DFT results

RPBE ΔSCF on r2SCAN+rVV10 geometries gives a surface W atom (bonded to 10 W, and to O, C and W of the adsorbate; 0.2 Å above the adsorbate-free surface's top heavy atom) beside the adsorbed product of the step W(CO)6 → W(CO)5* + CO* on bare W(110) (coverage 0.88 per nm²) (remark: its lab check passed, but had no case like this; the product may have lower forms) a W 4f7/2 core-electron binding energy (CEBE) from E_F on a scale anchored to one measured line of 31.42 eV and a W 4f7/2 BE shift from the substrate signal of 0.03 eV.